DFT results

Crystal	Case	Method	Remark	ΔE_seg from the slab center, negative if favorable [eV per Nd]
free-standing (-111) slab of monoclinic (P21/c) ZrO2 with 6 cation layers	unpassivated, 44 Å² cell containing 2 Nd_Zr and 1 oxygen vacancy, dopants in the first cation layer at the surface	r²SCAN+rVV10	this method missed its lab check	-1.200